At the harmonic transition-state theory on optB88-vdW//rev-vdW-DF2 level, the reaction Al(C2H5)2(acac)* → Al(C2H5)(acac)* + C2H5* on Al/Ni-terminated NiAl(110) (acac: acetylacetonate) (remark: the same calculation in rev-vdW-DF2 missed its lab check on barriers) shows a log10 k_fwd (s⁻¹) at 200 °C of 2.3, a log10 k_fwd (s⁻¹) at 300 °C of 4.0, a log10 k_fwd (s⁻¹) at 400 °C of 5.2, a 300 °C reverse rate constant per site at unit coverages, log10(k/s⁻¹) of 0.0 and a log10 of the reactive sticking coefficient at 300 °C of -7.0.
According to rev-vdW-DF2, Rh(acac)3 on Rh(111) precovered with 7.6 × 10¹⁴ H atoms/cm² (1.57 nm² cell, acac: acetylacetonate) has a shortest interfacial C–Rh bond, adsorbate C to surface Rh of 2.16 Å, a shortest interfacial O–Rh bond, adsorbate O to surface Rh of 2.03 Å, a longest carbon-carbon bond length in the adsorbate of 1.52 Å, a longest Rh–O bond in the adsorbed species of 2.07 Å and a longest C–O bond in the adsorbed species of 1.41 Å.
At the LDA level, aluminum- and vanadium-doped TiO₂ anatase (1 Al and 1 V in place of titanium in 8 formula units) (minimum-energy configuration among those examined, no residual stress, sp. gr. P4̄2m, anatase parent-cell axes (a ≤ b)) (remark: the same calculation in r2SCAN+rVV10 missed its lab check; functionals disagree on whether it's polar) shows a soft-mode frequency along the a axis of 57 cm^-1, a frequency of the soft mode polarized along b of 57 cm^-1, a c-axis soft-mode frequency of 221 cm^-1, a soft-mode fraction of the ionic dielectric constant along a of 0.26, a soft-mode fraction of the ionic dielectric constant along b of 0.26 and a soft-mode share of the c-axis lattice permittivity of 0.17.
According to r²SCAN ΔSCF on r²SCAN+rVV10 geometries, a surface Si atom (bonded to 4 N; 3.6 Å below the adsorbate-free surface's top heavy atom) beside intact adsorbed BuNH2 on a-Si₃N₄ with 4.3 NH₂ sites and 4.3 NH sites per nm² of surface (areal coverage of 0.86 per square nanometer) (remark: its lab check passed, but had no case like this; one small patch, and a learned potential made the glass; the surface is metastable, as it has a lower form; a bond of the surface opens) has a Si 2p3/2 binding energy (referenced to the vacuum level of the adsorbate-free surface, calibrated to one measured line) of 105.39 eV, a Si 2p3/2 core-level shift with respect to the substrate line of 0.16 eV, a ΔBE_initial(Si 2p3/2) vs. substrate peak of 0.19 eV and a Si 2p3/2 core-level shift from the substrate line (final-state part only) of -0.03 eV.
According to rev-vdW-DF2//r²SCAN+rVV10, the reaction SbH3(g) → SbH2* + H* (dissociative adsorption; SbH2 goes to the Ge atom and H to the Si atom) at neighbouring atoms of two dimers in one row (bare Si and bare Ge) on clean Si(001)-2×1 (2.36 nm² cell) (remark: not checked against measurements; the adsorbed state is at another site) has an adsorption energy before reaction (negative if bound) of -0.85 eV.
According to PBE0-D3(BJ)//ωB97X-D3(BJ), the gas-phase reaction Si(CH3)3(N(CH3)2) + cyclo[NHSiH2NHSiH2] → Si(CH3)3(NHSiH2NHSiH2N(CH3)2) (second reactant: a molecular model of a silazane ring of two Si; surface modeled: silicon nitride) (remark: not checked against measurements; a structure keeps a stray imaginary mode) has a 298 K activation enthalpy for the singlet channel measured from the separated-reactant asymptote of 36.2 kJ/mol.
According to harmonic transition-state theory on optB88-vdW//rev-vdW-DF2, Si(CH₃)₃(OH)* dissociation into Si(CH₃)₃* and OH* on Ru(0001) (remark: the same calculation in rev-vdW-DF2 missed its lab check on barriers) has a log10 k_fwd (s⁻¹) at 200 °C of 0.0, a log10 k_fwd (s⁻¹) at 300 °C of 2.1, a log10 k_fwd (s⁻¹) at 400 °C of 3.5, a 300 °C reverse rate constant per site at unit coverages, log10(k/s⁻¹) of 5.2 and a log10 of the reactive sticking coefficient at 300 °C of -6.2.
At the DD-r²SCAN level, an Oᵢ-P(C) pair in 4H-SiC (most stable configuration of each charge state) (remark: not checked against measurements) shows a min eig(Pij), elastic dipole tensor, q = -1, EF − E_VBM = 0 (positive for expansion) of 29.5 eV, a median eigenvalue of Pij for q = -1 and EF = Ev (positive = lattice expansion) of 31.0 eV and a most positive principal value of the elastic dipole tensor for charge state -1, Fermi level pinned at the VBM (positive for an expansive defect) of 36.3 eV.
According to HSE06, V_O near the a-HfO₂/a-In₃GaZn₂O₈ interface (d = 2.9 Å from interface 1 into a-In₃GaZn₂O₈, first shell 2 Ga / 2 In) (remark: one site in one model; shallow levels aren't counted; includes a wider rearrangement of the stack; a lower structure may be missing) has an equilibrium charge state over the entire bandgap of amorphous In₃GaZn₂O₈ of 2 e.
According to ωB97X-D3(BJ), the gas-phase protolysis Cu(iPr-amd) + CH3OH → Cu(CH3O) + HiPr-amd (HiPr-amd: N,N'-diisopropylacetamidine, iPr-amd: N,N'-diisopropylacetamidinate) has a length of the reacting Cu–N bond in the first reactant of 2.02 Å, a Mayer's bond order for the reacting copper-nitrogen bond in the first-listed reactant of 0.97, a first reactant's Hirshfeld charge on copper of 0.36 e, a bond distance d(H–O) (reactant 2, reacting bond) of 0.96 Å and a H–O Mayer bond order in the second reactant (reacting bond) of 0.98.
According to PBEsol, an adsorbed palladium cluster of 6 atoms on clean GaN(101̄0) (without surface reaction) (remark: the same calculation in r2SCAN+rVV10 missed its lab check; a larger cell may hold a lower, longer shape) has an energy of the heaped or upright form less the flat-lying form of 0.07 eV.
According to r2SCAN, a Ga atom (bonded to 4 O; 3.51 Å from the defect) at an O vacancy holding two H (charge +2; as one H on metal and a hydroxyl; the missing O was bonded to 2 In and 1 Ga; nearest metals Ga at 1.9 Å, In at 2.1 Å, In at 2.2 Å, Ga at 3.2 Å and Ga at 3.2 Å) in amorphous indium gallium zinc oxide with an atomic ratio of In:Ga:Zn = 1:3:2 (remark: not checked against measurements; a learned potential made the glass; without the cell's charged background, about 0.2 eV higher per unit of positive charge; with the core hole its sign may differ) has a Ga 1s binding energy shift in the initial-state approximation, relative to the Ga mean in the pristine film of 0.16 eV and an initial-state Ga 1s core-level shift (CLS) from the same atom's binding energy in the pristine structure of 0.14 eV.
At the vdW-DF2 level, 3-hexyne adsorbed on Mo(110), with half a layer of O in threefold hollows (2×1) (molecular adsorbate, areal density 0.89 nm⁻²) (remark: a bond of the surface opens) shows a closest bonding distance of adsorbate C to surface Mo of 2.25 Å.
At the rev-vdW-DF2 level, a single silver solute atom on a substitutional site 1.5 Å below the (100) surface of tungsten (remark: this method missed its lab check on pure metals) shows a substitutional formation energy E_form (Ag supplied by solid silver, W removed to solid tungsten) of 1.85 eV and an E_segr from a like site at 4.6 Å depth to this site (negative if exothermic) of -0.69 eV.
At the r²SCAN with semicore states level, an O atom (bonded to 3 In at 2.06 to 2.15 Å) in InGaZnO₄ in a low-density amorphous state at 4.75 g/cm³ (defect-free, melt-quenched sample 3) (remark: such values missed their lab check; a learned potential made the glass) shows a ¹⁷O quadrupole coupling constant (C_Q) of 4.12 MHz.
At the transition-state theory on optB88-vdW//r²SCAN+rVV10 level, the reaction MoF6 → MoF5* + F* on bare Co(0001) surface (0.84 nm² supercell, gas pressure 10 Pa) (remark: r2SCAN+rVV10 missed its lab check on sticking probabilities) shows an Arrhenius activation energy at 250 °C, relative to the adsorbed state of 0.71 eV, a common logarithm of the forward reaction rate coefficient (per second, from the adsorbed state) at 250 °C of 5.5 and a log10 of the forward rate per site in s⁻¹ at 250 °C, ignoring the reverse reaction of 4.2.
According to r2SCAN, SiGe (space group F-43m) doped with 2.2×10²⁰ cm⁻³ In occupying 0.926% of the Si sublattice (ordered-alloy model without spin-orbit coupling, periodic arrangement of neutral dopant atoms, undoped bulk r2SCAN cell dimensions) (remark: not checked against measurements) has a Fermi level position below the valence band maximum of 0.125 eV and a conduction band edge energy measured from the Fermi level of 0.852 eV.
According to HSE06 ΔSCF on r²SCAN+rVV10 geometries, an O atom (in O2; bonded to O, and to Si of the surface) of reacted O3 (split into CH3O (with CH3 from the slab, with no bond to the surface) and O2 (on C and Si)) on amorphous SiO2 with 4.1 Si-CH3 per nm² (coverage 0.69 per nm²) (remark: not checked against measurements; one small patch, and a learned potential made the glass; other products may be lower) has an O 1s binding energy shift relative to O bonded to O in gas-phase O₃ of -3.57 eV.
According to binary-encounter-Bethe (BEB) theory on Hartree-Fock orbitals with an ωB97M-V threshold, gaseous CH3CCl3 (name: 1,1,1-trichloroethane) (remark: not checked against measurements) has an electron-impact total ionization cross section (TICS) at 12 eV of 0.0970 Å², an electron-impact total ionization cross section (TICS) at 15 eV of 1.32 Å², an electron-impact total ionization cross section (TICS) at 20 eV of 4.32 Å², an electron-impact total ionization cross section (TICS) at 30 eV of 8.80 Å², an electron-impact total ionization cross section (TICS) at 50 eV of 12.6 Å² and an electron-impact total ionization cross section (TICS) at 70 eV of 13.4 Å².
At the ωB97M-V/C-PCM//B3LYP-D4 level, the aqueous cleavage of the Ge-H bond of GeH(GeH3)2-H (a cluster model of germanium) by HF with H3O⁺ (3 further explicit waters, etchant at 1 mol/L, its parts already together, direct path with no adduct) (remark: this method missed its lab check) shows a ΔG of the reactant complex vs. separated reactants (25 °C) of 63.5 kJ/mol, a ΔG‡ vs. separated reactants (Ge–F formation, Ge–H cleavage, 3 H transfers, 25 °C) of 148.6 kJ/mol and a relative Gibbs energy of the post-reaction complex (25 °C, separated reactants as zero) of 22.5 kJ/mol.
According to r²SCAN+rVV10, rutile-structured TiO₂ with 2 lanthanum substituted for titanium and 1 missing oxygen atom per 8 formula units (lowest-energy arrangement considered, (110) film with in-plane lattice parameters fixed to those of SnO₂, SG P1) (remark: not checked against measurements; the rutile cell is probably only metastable; the rutile cell is partly reconstructed; for one orientation of the dopants) has an effective number of nearest neighbors around La of 6.2, a largest deviation of La from its ideal lattice site of 0.72 Å and a largest deviation of O from its ideal lattice site of 0.90 Å.
At the LAK ΔSCF on r²SCAN geometries level, the metal atom (of those within 4 Å) whose 1s level changes most at interstitial H (charge +1) in In₂O₃ in the amorphous state (remark: not checked against measurements; a learned potential made the glass; without the cell's charged background, about 0.2 eV higher per unit of positive charge; some sites aren't minima in HSE06; some sites include a lasting rearrangement of the glass) shows an In 3d XPS binding-energy shift from the element's average in the defect-free film (mean over 16 In-occupied sites) of 0.27 eV, a lowest In 3d chemical shift from the mean indium binding energy in the defect-free film (16 sites where the atom is indium) of -0.15 eV, a highest indium 3d binding-energy shift among the 16 sites occupied by indium, with that element's mean in the defect-free film taken as zero of 0.86 eV, an average In 3d binding energy shift of the 8 In atoms coordinated by 5 O, with respect to the In average in the defect-free film of 0.30 eV and an average In 3d binding energy shift of the 7 In atoms coordinated by 6 O, with respect to the In average in the defect-free film of 0.15 eV.
At the ωB97X-D3(BJ) level, the gas-phase reaction of RuCl₂(CO)₂ with Si₂H₆ giving the oxidative-addition product Ru(SiH₃)₂Cl₂(CO)₂ (remark: a species has a lower, rearranged form; the path may end in a higher isomer of the product; a species is a high-lying triplet, not what would really form) shows a r(Si···Si) in the product, broken bond of 4.99 Å, a Mayer bond order between the formerly bonded Si atoms in the product of 0.07, a new Ru–Si bond length in the product of 2.49 Å, a Mayer's bond order for the new ruthenium-silicon bond in the reaction product of 0.65 and a Hirshfeld partial charge on Ru in the reaction product of 0.22 e.
According to PBE0-D3(BJ), the gas-phase reaction Ru(allyl)2(cod) → Ru(allyl)2 + cod (cod: 1,5-cyclooctadiene) has a r_min(Ru–C), leaving ligand, reactant of 2.189 Å, a largest Ru-C separation between the centre and the leaving ligand in the reactant of 2.195 Å, a total bond order to the leaving ligand (Wiberg-Mayer analysis) of 1.79, a total Bader charge of the departing ligand in the reactant complex of -0.26 e and an electronic dissociation energy with fragments kept at their geometries in the reactant of 463 kJ/mol.